First-principles data

transition-state theory on RPBE with r2SCAN+rVV10's prefactor run on single Bi adatom at an A step (with a square microfacet) of Os(0001) (remark: the same calculation in r2SCAN+rVV10 missed its lab check on barriers) finished: hopping rate per path for step descent at 25 °C = 2e+10 s⁻¹, hopping rate per path for step descent at 100 °C = 4.4e+10 s⁻¹
transition-state theory on RPBE with r2SCAN+rVV10's prefactor run on single Cu adatom at an A step (with a square microfacet) of Ag(111) (remark: the same calculation in r2SCAN+rVV10 missed its lab check on barriers) finished: hopping rate per path for step descent at 25 °C = 1.4e+06 s⁻¹, hopping rate per path for step descent at 100 °C = 2.5e+07 s⁻¹, hopping rate per path for step descent at 250 °C = 6.5e+08 s⁻¹, hopping rate per path for step descent at 400 °C = 4e+09 s⁻¹
transition-state theory on RPBE with r2SCAN+rVV10's prefactor run on isolated Zn(ads) at step B (triangular microfacet) of Ir(111) (remark: the same calculation in r2SCAN+rVV10 missed its lab check on barriers) finished: hopping rate per path for step descent at 25 °C = 9.5e+09 s⁻¹, hopping rate per path for step descent at 100 °C = 2.9e+10 s⁻¹, hopping rate per path for step descent at 250 °C = 1e+11 s⁻¹
transition-state theory on r2SCAN+rVV10 with PBEsol's prefactor run on Nb adatom at a close-packed Rh(100) step (remark: this method missed its lab check on barriers; the program warned about an electronic state; the slab's magnetism may be an artefact) finished: hopping rate per path for step descent at 25 °C = 4.3e-19 s⁻¹, hopping rate per path for step descent at 100 °C = 6.3e-13 s⁻¹, hopping rate per path for step descent at 250 °C = 6.9e-06 s⁻¹, hopping rate per path for step descent at 400 °C = 0.054 s⁻¹